Calculated properties

K2Mg2(SO4)3 [P213] / r²SCAN / electron density of states mass: 0.52 m_e / effective density of conduction states at 300 K: 9.4e+18 per cm³ / distance to the next conduction band: 1.37 eV / hole mass: 24 m_e / hole density of states mass: 20 m_e / effective density of valence states at 300 K: 2.2e+21 per cm³